We ran ωB97M-V//r²SCAN+rVV10 on the reaction Hf* + iPrOH(g) → Hf(OiPr)* + H* (on O) at a top Hf atom (originally bonded to 6 O) on pristine monoclinic HfO<sub>2</sub>(-111) (1.31 nm² cell) (remark: not checked against measurements) and found that its reaction energy of the ligand's uptake is -2.13 eV.
When the initial uptake of bis(2,4-dimethylpentadienyl)ruthenium with no inhibitor on Cu<sub>2</sub>O(100) model of Cu native oxide with 5.6 bridging OH nm⁻² compared with amorphous SiO<sub>2</sub> with 4.1 OH nm⁻² (precursor at 10 Pa) is calculated with transition-state theory on HSE06-D3(BJ)//r²SCAN+rVV10 (no better than guessing on published processes) (remark: r2SCAN+rVV10 missed its lab check on sticking probabilities; first steps on ideal surfaces, not a film's selectivity; one patch of a glass that a learned potential made; the limits are for a further step that takes 1 s or no time; the slab has a lower form; this approach missed its lab check on selectivity; uptake on SiO2 is rough; uptake on oxidised Cu may be too low), the lower-bound log₁₀ uptake-rate ratio, oxidised Cu/SiO<sub>2</sub>, at 150 °C is -7.4 and the upper limit of lg(R_Cu,ox/R_SiO<sub>2</sub>) at T = 150 °C is 1.7.
When the reaction Ga(CH3)3(g) → Ga(CH3)2* + CH3* (dissociative adsorption) at two atoms of one trimer (bare As and bare As) on (111)B-oriented GaAs with a clean 2×2 surface (1.66 nm² cell) is calculated with r²SCAN+rVV10 (remark: this method missed its lab check on barriers), the surface reaction barrier from the adsorbed reactant, E<sub>act</sub> is 1.40 eV, the transition-state energy relative to the separated reactants is 0.85 eV and the energetic span of the reaction path (largest rise from any state to a later one) is 1.40 eV.
We ran LAK on r²SCAN geometries on an H atom (neighbours Ga at 2.04 Å (which has 4 O); nearest O at 2.29 and 2.36 Å) with the most spin in its sphere at interstitial H (charge 0; as H on metal; nearest metals Ga at 2.0 Å, Ga at 2.7 Å, Ga at 2.8 Å, Ga at 3.0 Å and Ga at 3.1 Å) in amorphous ternary oxide containing indium and gallium in a mole ratio of 1 to 2 (remark: a learned potential made the glass; this form is never the stable one in HSE06) and found that its s contribution to the local spin moment in the PAW sphere is 0.335 electrons.
When tetrakis(dimethylamido)hafnium adsorbed on a full inhibitor layer of butanal (bound by butanal → C4H7O* + H*; 3.8 per nm²) on clean C54-TiSi<sub>2</sub>(001) (1.57 nm² cell, gas at 10 Pa) is calculated with transition-state theory on optB88-vdW//r²SCAN+rVV10 (remark: not checked against measurements; the inhibitors move aside, over an unknown barrier; the slab has a lower form; with estimated vibrations), the log₁₀ of the equilibrium fractional surface coverage of the undissociated molecule at 250 °C, reactions excluded is -3.6.
When butylsilane adsorbed on bare TiN(100) slab (1.16 nm² cell) is calculated with r²SCAN+rVV10, the shift in the slab cell's dipole moment caused by adsorption (positive end towards vacuum counted as positive) is -0.05 e Å, the adsorption-induced work function change is 0.04 eV, the ZPE correction to the adsorption energy is 0.04 eV and the entropy change on adsorption (harmonic approximation, 250 °C, 1 bar) is -217 J/(mol K).
We ran r²SCAN with semicore states on a Ga atom (bonded to 4 O at 1.83 to 1.87 Å) (the lower in coupling of 2 such) in amorphous Ga-Zn oxide (Ga:Zn = 1:1) (defect-free, quenched sample 2) (remark: such values missed their lab check; a learned potential made the glass) and found that its ⁷¹Ga quadrupolar coupling constant C_Q is -14.6 MHz.
When a Si atom (in C4H15HfN2O3Si; bonded to H, O and 2 N) of the adsorbed product of the step Hf-O-H* + SiH(NMe2)3 → Hf-O-SiH(NMe2)2* + HNMe2 (earlier: HfCl4 binds at O-H and loses Cl as HCl, then H2O replaces the grafted group's Cl with OH, releasing HCl (three times)) on hydroxylated α-cristobalite SiO<sub>2</sub>(101) (single silanols, 4.9 OH/nm²) (coverage 0.61 per nm²) is calculated with HSE06 ΔSCF on r²SCAN+rVV10 geometries (remark: its lab check passed, but had no case like this; the product may have lower forms), the Si 2p3/2 core-level binding energy (CLBE, from the surface's pre-adsorption vacuum level, aligned to one measured peak) is 107.22 eV and the Si 2p3/2 core-level shift with respect to the substrate line is -1.47 eV.
When a Ga atom (neighbours O at 1.84, 1.84 and 1.87 Å; nearest metal Zn at 2.79 Å; 1.93 Å from the defect) with the most spin in its sphere at an O vacancy holding one H (charge 0; as H on metal; the missing O was bonded to 2 Ga and 1 Zn; nearest metals Zn at 1.4 Å, Ga at 1.9 Å, Ga at 2.3 Å, Zn at 3.1 Å and Zn at 3.7 Å) in amorphous oxide with a metal composition of In:Ga:Zn = 1:3:2 is calculated with r²SCAN (remark: not checked against measurements; a learned potential made the glass; this method's Ga and In couplings were 30 to 70% too small in two measured radicals; the isotropic part lacks core polarization; this form is never the stable one in HSE06), the a<sub>iso</sub> for ⁶⁹Ga is 1335 MHz, the smallest-magnitude principal value of the ⁶⁹Ga hyperfine tensor is 1263 MHz, the intermediate-magnitude principal component of the gallium-69 hyperfine interaction is 1266 MHz and the principal ⁶⁹Ga HFCC (largest in magnitude) is 1475 MHz.
We ran r²SCAN+rVV10 on t-Hf<sub>0.5</sub>Zr<sub>0.5</sub>O<sub>2</sub> (space group P42/nmc) with 6.25% Al on cation sites, 1.56% compensating V_O and 3.12% uncompensated V_O, each per O site (stress-free, one quasi-random Hf15Zr15Al2O61 cell) (remark: not checked against measurements; the cell is held, and may deform if free) and found that its average ion-clamped dielectric constant ε<sub>∞</sub> is 5.18.
When the aqueous cleavage of the Si-N bond of SiF3-NHSiH3 (a cluster model of silicon nitride) by F⁻ (1 further explicit water, etchant at 1 mol/L, an alternative to the lowest path found, associative path) is calculated with DLPNO-CCSD(T)/CBS//B3LYP-D4 plus ωB97M-V/SMD solvation (remark: this method missed its lab check; with so few waters the separated reactants lie too high, so the etchant seems too reactive; ωB97M-V's Si-N barriers are far below those from measured etch rates), the Gibbs free energy of activation ΔG‡ at 25 °C for the greatest climb from the reactants or any previously reached minimum is 88.3 kJ mol⁻¹.
When free-standing 2H-MoTe<sub>2</sub> monolayer with Te at the Mo site is calculated with r²SCAN+rVV10+SOC (remark: its spin or shape changed in this method; such values missed their lab check), the donor level (0/+) above E<sub>v</sub> is -0.04 eV, the donor ionization energy (0/+) is 1.08 eV, the CTL (+1/0) w.r.t. vacuum is -4.99 eV, the acceptor ionization energy (−/0) is 0.62 eV, the acceptor level (−/0) below E<sub>c</sub> is 0.42 eV and the CTL (0/-1) w.r.t. vacuum is -4.33 eV.
When interstitial hydrogen in amorphous gallium zinc oxide (Ga:Zn = 1:5) is calculated with DD-PBE0 (remark: a learned potential made the glass; not checked against measurements; a larger cell would probably lower r2SCAN's barrier at most sites), the σ over sites of the lowest single-hop barrier for metal-bonded H to hydroxyl, charge -1 is 0.25 eV.
When the gas-phase reaction Pb(NH2)4 → Pb(NH2)3 + NH2 is calculated with a collision-limit estimate on ωB97M(2)//PBE0-D3(BJ) (remark: not checked against measurements), the log10 of an upper bound on the high-pressure rate constant in s⁻¹ at 200 °C is -5.1, the log10 of an upper bound on the high-pressure rate constant in s⁻¹ at 300 °C is -1.0 and the log10 of an upper bound on the high-pressure rate constant in s⁻¹ at 400 °C is 1.8.
When a Ta atom (in Cl4Ta; bonded to 4 Cl, and to 3 O of the surface) of the adsorbed product of the step O-H* + TaCl5 → O-TaCl4* + HCl on surface-hydroxylated (0001) α-Al<sub>2</sub>O<sub>3</sub> (areal density of bridging OH = 15.3 nm⁻²) (coverage 0.73 per nm²) is calculated with PBEsol ΔSCF on r²SCAN+rVV10 geometries (remark: its lab check passed, but had no case like this; its calibration, in a metal, may not carry over; the product may have lower forms; less sure for a transition metal in a compound), the Ta 4f7/2 core-level binding energy (CLBE, from the surface's pre-adsorption vacuum level, aligned to one measured peak) is 30.28 eV.
When the reaction Si-CH3 + CH3OH → Si-OCH3 + CH4 of one molecule with one Si-CH3 bond in Si<sub>27</sub>C<sub>18</sub>O<sub>45</sub>H<sub>54</sub> supercell representing low-k OSG (SiCOH) with 2 terminal methyls per 3 Si (at one 1.83 Å bond picked as typical, with the attacked Si bonded to 3 O and 1 C, and the leaving C to 3 H and 1 Si at angles of 109°, 111° and 112° to the bond) is calculated with r²SCAN+rVV10 (remark: barely checked against measurements; the glass is a bond-switching model; probably about 0.2 eV too low, to judge by coupled cluster on molecules), the saddle-point energy (isolated molecule + pristine glass taken as zero) is 1.71 eV and the reaction barrier measured from the molecule's most stable state beside the bond is 2.16 eV.
When an adlayer of atomic B on Cu(111) (0.9 nm² cell) is calculated with r²SCAN+rVV10//rev-vdW-DF2 (remark: lies above a mixture of thinner and denser layers in rev-vdW-DF2), the mean formation energy per adsorbate at 17.7 per nm², against BH<sub>3</sub>(g) and H<sub>2</sub>(g) is -0.76 eV and the mean formation energy per adsorbate at 22.2 per nm², against BH<sub>3</sub>(g) and H<sub>2</sub>(g) is -0.80 eV.
When an S atom (bonded to 1 O at 1.57 Å and 3 Mo at 2.36 to 2.38 Å; 1.6 Å from the defect's centre; 1.2 Å into the monolayer MoS2 from the interface) at an O dangling bond (backed by one Si) (charge +1; 0.3 Å into the amorphous SiO2 from the interface) in a stack of amorphous SiO<sub>2</sub>/monolayer MoS<sub>2</sub> stack is calculated with HSE06 on HSE06+D3(BJ) geometries (remark: one small model of the interface; atoms move off their sites), the ground-state S partial charge from intrinsic atomic orbitals is 0.56 e.
When the gas-phase reaction Rh(EtCp)(C2H4)2 → Rh(EtCp)(C2H4) + C2H4 is calculated with a collision-limit estimate on CCSD(T)//PBE0-D3(BJ) (remark: not checked against measurements), the log10 of an upper bound on the high-pressure rate constant in s⁻¹ at 200 °C is 0.1, the log10 of an upper bound on the high-pressure rate constant in s⁻¹ at 300 °C is 3.3 and the log10 of an upper bound on the high-pressure rate constant in s⁻¹ at 400 °C is 5.6.
When F-doped SnO<sub>2</sub> (P42/mnm, 2.08% of O sites substituted, 1.1×10²¹ cm⁻³) (periodic array of neutral dopants, at the undoped r2SCAN lattice, no spin-orbit coupling) is calculated with HSE06 on r²SCAN geometries (remark: this method missed its lab check), the Drude effective mass in the c direction of the dopant-free host with the same number of electrons in rigid bands is 0.338 m_0 and the optical effective mass normal to c of the undoped host at the same electron density in the rigid-band approximation is 0.416 m_0.
When Vac<sub>O</sub>-N<sub>O</sub> in sinoite (disilicon dinitride oxide) (charge -1, atom: N with 2 Si at 1.62 Å, part of the defect) is calculated with r²SCAN ΔSCF (remark: such values missed their lab check), the N 1s BE shift vs. pristine crystal is -3.34 eV, the initial-state term of ΔE<sub>B</sub>(N 1s) (defective minus perfect crystal) is -2.96 eV and the final-state contribution to the N 1s core-level shift relative to the perfect crystal is -0.38 eV.
We ran ωB97M-V/SMD//B3LYP-D4 on the aqueous oxidation of the Si-Ge bond of SiHF2-GeH3 (a cluster model of SiGe) by peracetic acid (3 further explicit waters, etchant at 1 mol/L, multistep oxidation) (remark: this method missed its lab check) and found that its Gibbs free energy of the reactant complex relative to the separated reactants at 25 °C is 23.1 kJ mol⁻¹, its Gibbs energy of activation for TS1 measured from the separated reactants (Si-O formation and H transfer, 25 °C) is 31.4 kJ mol⁻¹, its Gibbs free energy change for forming the intermediate adduct from the separated reactants at 25 °C is 29.1 kJ mol⁻¹, its TS2 free energy at 25 °C referenced to infinitely separated reactants (Ge-O bond making, Si-Ge and O-O bond breaking, H transfer) is 48.9 kJ mol⁻¹ and its Gibbs free energy change from the separated reactants to the product complex at 25 °C is -458.9 kJ mol⁻¹.
When the gas-phase reaction TeH(OtBu) → Te + tBuOH is calculated with PBE0-D3(BJ), the size of the imaginary frequency along the reaction coordinate at the transition state is 1503 cm-1, the transition-state Te-H bond length (bond being broken) is 1.756 Å, the transition-state Te-O bond length (bond being broken) is 2.140 Å and the transition-state O-H bond length (bond being formed) is 1.395 Å.
When gaseous In(OCH3)3 is calculated with RPBE//r²SCAN+rVV10 (remark: only r2SCAN+rVV10 has a lab check's verdict), the dimerisation energy per dimer formed, with bound dimers negative is -1.35 eV.
We ran PBE0-D3(BJ)/SMD//B3LYP-D4 on the aqueous cleavage of the Si-O bond of Si(OSiH3)2(NH2)-OSiH3 (a cluster model of silicon oxynitride) by water (3 further explicit waters, in pure water, associative path) (remark: this method missed its lab check) and found that its Gibbs free energy of activation ΔG‡ at 25 °C for the greatest climb from the reactants or any previously reached minimum is 74.9 kJ mol⁻¹ and its log10 of the Eyring rate constant per bond (s⁻¹) in pure water at 25 °C is -0.3.
We ran r²SCAN on an O atom (bonded to 2 In, 1 Ga and 1 Zn; to 2 In and 1 Ga without the defect; 1.72 Å from the defect) at interstitial H (charge -1; as a hydroxyl; nearest metals Ga at 2.3 Å, In at 2.4 Å, In at 2.6 Å, Zn at 2.7 Å and In at 2.9 Å) in amorphous oxide with a metal composition of In:Ga:Zn = 2:1:2 (remark: not checked against measurements; a learned potential made the glass; metals trap two of the electrons, and in HSE06 such forms are almost never as stable as charge +1; without the cell's charged background, about 0.2 eV higher per unit of positive charge; with the core hole its sign may differ) and found that its initial-state ΔBE(O 1s) vs. the O mean in the defect-free film is -0.20 eV and its initial-state O 1s core-level shift (CLS) from the same atom's binding energy in the pristine structure is -0.70 eV.
When the point defect Si<sub>i</sub> in indium monoarsenide (InAs) (charge +2, no free-carrier scattering) is calculated with HSE06 (partly with r²SCAN force constants) + T-matrix and Boltzmann transport (remark: the same calculation in r2SCAN missed its lab check on dopants that give free carriers; the defect's scattering is probably a little low), the defect concentration for a 10% reduction in lattice thermal conductivity at 300 K is 1.3e+19 per cm³ and the defect concentration for a 50% reduction in lattice thermal conductivity at 300 K is 2.7e+20 per cm³.
We ran ωB97M-V//ωB97X-D3(BJ) on gaseous RhH(PF3)3 (name: hydridotris(trifluorophosphine)rhodium) and found that its contribution of rhodium 4d atomic orbitals to the molecular orbital that loses an electron on vertical ionization is 80 %, its contribution of rhodium 5s atomic orbitals to the molecular orbital that loses an electron on vertical ionization is 12 % and its RMS radius of the orbital vacated by vertical ionization is 1.2 Å.
We ran HSE06 (partly with r²SCAN force constants) + T-matrix and Boltzmann transport on the point defect B<sub>i</sub> in bixbyite diindium trioxide (charge +3, no free-carrier scattering, 1e20 defects/cm³, 300 K, relaxation-time approximation) (remark: the same calculation in r2SCAN missed its lab check on dopants that give free carriers; the defect's scattering is probably a little low) and found that its phonon frequency at 50% thermal conductivity accumulation is 1.2 THz and its phonon mean free path ℓ at which the normalised accumulated κ is 50% is 170 nm.
We ran r²SCAN+rVV10 on a C atom (bonded to O and Ru, and to 2 Ru and Al of the surface; one of 3 alike) of intact adsorbed tricarbonyl(1,3-cyclohexadiene)ruthenium on clean (110) surface of RuAl (coverage 1.00 per nm²) and found that its r(C-O) is 1.23 Å, its r(C-Ru) is 2.05 Å, its C–Ru(surf) bond length is 2.17 Å, its C–Al(surf) bond length is 2.25 Å and its height z (z = 0 at the top heavy atom of the adsorbate-free surface) is 1.6 Å.
We ran r²SCAN+rVV10//rev-vdW-DF2 on the conversion of adsorbed CHCHCHCHCCHC and adsorbed oxygen into adsorbed CCHCHCHCCHC and adsorbed OH on Rh(111) (remark: the same calculation in rev-vdW-DF2 missed its lab check; the slab's lower magnetic state isn't used) and found that its reaction barrier referenced to the separately adsorbed reactants is 1.46 eV.
When an In atom (with a share of the trapped electrons; neighbours O at 2.12, 2.15, 2.19, 2.36 and 2.42 Å; nearest metal Zn at 2.78 Å; 4.71 Å from the defect) at interstitial H (charge -1; as a hydroxyl; nearest metals Ga at 2.3 Å, Zn at 2.5 Å, Zn at 2.5 Å, Zn at 2.5 Å and Ga at 2.6 Å) in amorphous oxide with a metal composition of In:Ga:Zn = 4:2:3 is calculated with r²SCAN ΔSCF (remark: not checked against measurements; a learned potential made the glass; it may ionize in a larger cell; metals trap two of the electrons, and in HSE06 such forms are almost never as stable as charge +1; without the cell's charged background, about 0.2 eV higher per unit of positive charge), the In 3d core-level binding energy shift relative to the In average in the defect-free film is -0.85 eV.